{"formula": "initially bare 4H-SiC(11-20) after adsorption of 7.5 Cl per nm²", "case": "1.07 nm² cell", "xc": "r²SCAN+rVV10", "remark": "from a provisional projection", "mean Cl-Si ICOHP for added Cl bonded to 1 Si [eV]": -7.74, "mean BO(Cl–Si) by ICOBI, added Cl bonded to 1 Si": 0.89}